First-principles data

Within hybrid DFT (HSE06), Zn2Se3O7 (P1) is found to have a calculated band gap of 3.37 eV.
Within hybrid DFT (HSE06), Pb2OIF (Cmme) is found to have a calculated band gap of 3.09 eV.